Bi2AgLiCs4 (space group Amm2), superlattice with a 2 + 2 repeat
functional: PBE+D3
remark: doubtful: it includes the strain energy of another functional's geometry
energy of formation: -0.4 eV/atom

In2SbBi (space group R3m)
functional: PET-MAD-S 1.6 (machine-learned potential)
energy of formation: -0.2 eV/atom

WMoN2 (space group P3m1), superlattice with a 2 + 2 repeat
functional: PET-OMat-S (machine-learned potential)
energy of formation: -0.4 eV/atom

CsRbSnCl6 (space group F-43m), 1 + 1 superlattice
functional: DFT (LDA)
remark: doubtful: it includes the strain energy of another functional's geometry
energy of formation: -1.7 eV/atom

Zn2C2Co3Ni3 (space group R-3m), superlattice with a 1 + 1 repeat
functional: SevenNet-0 (machine-learned potential)
energy of formation: -0.1 eV/atom

AgNaCl2 (space group P4/mmm), superlattice with a 1 + 1 repeat
functional: DFT-r2SCAN
energy of formation: -1.4 eV/atom

InAlAg2Te4 (space group I-4), superlattice with a 1 + 1 repeat
functional: DFT-r2SCAN
energy of formation: -0.4 eV/atom

BiSrBa3Sb (space group Imm2), superlattice with a 1 + 1 repeat
functional: DFT-PBE
energy of formation: -0.8 eV/atom

LaGaO3 (space group Pm-3m)
functional: SevenNet-l3i5 (machine-learned potential)
energy of formation: -2.6 eV/atom

Cd2SeTe (space group P3m1)
functional: DFT-r2SCAN
remark: doubtful: it includes the strain energy of another functional's geometry
energy of formation: -0.6 eV/atom

FeCr (space group P4/nmm), superlattice with a 2 + 2 repeat
functional: DFT-PBEsol
remark: not the ground state
energy of formation: 0.1 eV/atom

GaInAg2Se4 (space group I-4), superlattice with a 3 + 3 repeat
functional: DFT-PBEsol
energy of formation: -0.4 eV/atom

AlScO3 (space group Cm)
functional: MACE-MPA-0 (machine-learned potential)
energy of formation: -3.3 eV/atom

PbHg2GeO6 (space group R-3), superlattice with a 1 + 1 repeat
functional: MACE-MPA-0 (machine-learned potential)
energy of formation: -0.9 eV/atom

NiCoFe (space group P3m1)
functional: DFT-PBE
remark: doubtful: it includes the strain energy of another functional's geometry
energy of formation: 0.0 eV/atom

MoWSe4 (space group P-6m2)
functional: DFT-PBE
remark: doubtful: it includes the strain energy of another functional's geometry
energy of formation: -0.6 eV/atom

TaSiC2 (space group P6_3mc)
functional: PET-MAD-S 1.6 (machine-learned potential)
energy of formation: 0.0 eV/atom

CdMgZn2Se2S2 (space group P-42m), 2 + 2 superlattice
functional: PET-MAD-S 1.6 (machine-learned potential)
energy of formation: -1.0 eV/atom

Mn2SbAs (space group P-6m2), superlattice with a 3 + 3 repeat
functional: DFT-PBEsol
energy of formation: -0.1 eV/atom

AlInSbP (space group Pmm2)
functional: RPBE
remark: doubtful: it includes the strain energy of another functional's geometry
energy of formation: -0.2 eV/atom

NbYO4 (space group I-4m2)
functional: DFT-PBE
remark: doubtful: it includes the strain energy of another functional's geometry
energy of formation: -3.0 eV/atom

Ni4SiGe3 (space group Pm)
functional: DFT-PBE
energy of formation: -0.4 eV/atom

NiPdPtMn (space group Pmmm)
functional: DFT-r2SCAN
remark: doubtful: it includes the strain energy of another functional's geometry
energy of formation: -0.4 eV/atom

BiYO2Cl2 (space group P2_1/m), superlattice with a 4 + 4 repeat
functional: DFT-PBE
remark: doubtful: it includes the strain energy of another functional's geometry
energy of formation: -2.1 eV/atom

WS2, freestanding sheet
functional: DFT (LDA)
remark: doubtful: it includes the strain energy of another functional's geometry
energy of formation: -1.0 eV/atom

SbAsS2I2 (space group Pmc21), 2 + 2 superlattice
functional: r2SCAN+D3(BJ)
energy of formation: -0.4 eV/atom

Hf2S2SeTe (space group Cm)
functional: DFT-r2SCAN
remark: doubtful: it includes the strain energy of another functional's geometry
energy of formation: -1.5 eV/atom

HfTiTa2Nb2C6 (space group P3m1), 2 + 2 superlattice
functional: PET-OMat-S (machine-learned potential)
energy of formation: -0.7 eV/atom

InGaSb2 (space group P3m1), 3 + 3 superlattice
functional: DFT-PBEsol
energy of formation: -0.1 eV/atom

TaVN2 (space group Imm2)
functional: DFT-PBEsol
energy of formation: -1.3 eV/atom

WTaN (space group R3m), superlattice with a 1 + 1 repeat
functional: DFT-PBEsol
energy of formation: -0.5 eV/atom

Cs2IBr (space group Pmmm), superlattice with a 3 + 3 repeat
functional: DFT-PBEsol
energy of formation: -1.8 eV/atom